| formula | case | functional | remark | result |
|---|---|---|---|---|
| cadmium–barium neutral-atom pair in isolation | lowest electronic state found, unrestricted calculation | scalar-relativistic r2SCAN | - | twice the total spin projection (2S_z) at 0.35 Å 2; twice the total spin projection (2S_z) at 0.4 Å 2; twice the total spin projection (2S_z) at 0.45 Å 2; twice the total spin projection (2S_z) at 0.5 Å 2; twice the total spin projection (2S_z) at 0.7 Å 0.00; twice the total spin projection (2S_z) at 0.8 Å 4 |
| mercury–lead neutral-atom pair in isolation | lowest electronic state found, unrestricted calculation | scalar-relativistic r2SCAN | - | twice the total spin projection (2S_z) at 0.45 Å 0.00; twice the total spin projection (2S_z) at 0.5 Å 0.00; twice the total spin projection (2S_z) at 0.7 Å 0.00; twice the total spin projection (2S_z) at 0.8 Å 0.00; twice the total spin projection (2S_z) at 0.9 Å 0.00; twice the total spin projection (2S_z) at 1 Å 0.00 |
| cobalt–arsenic neutral-atom pair in isolation | lowest electronic state found, unrestricted calculation | scalar-relativistic r2SCAN | - | twice the total spin projection (2S_z) at 1.3 Å 0.00; twice the total spin projection (2S_z) at 1.4 Å 0.00; twice the total spin projection (2S_z) at 1.5 Å 0.00; twice the total spin projection (2S_z) at 1.6 Å 2; twice the total spin projection (2S_z) at 2 Å 4 |
| argon–lanthanum neutral-atom pair in isolation | lowest electronic state found, unrestricted calculation | scalar-relativistic r2SCAN | spin-contaminated, so the true ground state's may differ | twice the total spin projection (2S_z) at 0.3 Å 1; twice the total spin projection (2S_z) at 0.35 Å 1; twice the total spin projection (2S_z) at 2.2 Å 1; twice the total spin projection (2S_z) at 2.4 Å 1; twice the total spin projection (2S_z) at 2.6 Å 1; twice the total spin projection (2S_z) at 2.8 Å 1 |
| fluorine–argon neutral-atom pair in isolation | lowest electronic state found, unrestricted calculation | scalar-relativistic LDA | unlike r2SCAN's | twice the total spin projection (2S_z) at 0.1 Å 3 |
| neon–lutetium neutral-atom pair in isolation | lowest electronic state found, unrestricted calculation | scalar-relativistic r2SCAN | spin-contaminated, so the true ground state's may differ | twice the total spin projection (2S_z) at 0.7 Å 1; twice the total spin projection (2S_z) at 0.8 Å 1 |
| scandium–iron neutral-atom pair in isolation | lowest electronic state found, unrestricted calculation | scalar-relativistic Hartree-Fock | unlike r2SCAN's | twice the total spin projection (2S_z) at 0.35 Å 3; twice the total spin projection (2S_z) at 0.5 Å 3; twice the total spin projection (2S_z) at 1.6 Å 3; twice the total spin projection (2S_z) at 1.8 Å 3 |
| an isolated pair of neutral Ca and Sr atoms | lowest electronic state found, spin-unrestricted | scalar-relativistic r2SCAN | - | twice the total spin projection (2S_z) at 1.3 Å 2; twice the total spin projection (2S_z) at 1.4 Å 2; twice the total spin projection (2S_z) at 1.5 Å 2; twice the total spin projection (2S_z) at 1.6 Å 2; twice the total spin projection (2S_z) at 1.8 Å 2; twice the total spin projection (2S_z) at 2 Å 2 |